Calculated properties

CHOH* on Ru(0001) bearing 3.1 pre-adsorbed N,N′-dimethylacetamidinate (Me-amd) ligands per nm², 1.59 nm² cell, Me-amd: N,N'-dimethylacetamidinate by RPBE//rev-vdW-DF2 (remark: the same calculation in rev-vdW-DF2 missed its lab check on clean surfaces; an adsorbed state may be short-lived; the clean surface's cell may differ in width) => shift in adsorption energy vs. the clean surface (positive if weaker) 0.83 eV
MoOCl3 on Mo(110) with 14.3 preadsorbed Al atoms per nm², surface cell area 1.12 nm² by rev-vdW-DF2 (remark: this method missed its lab check on clean surfaces; it may split as it lands; an adsorbed state may be short-lived) => shift in adsorption energy vs. the clean surface (positive if weaker) 1.88 eV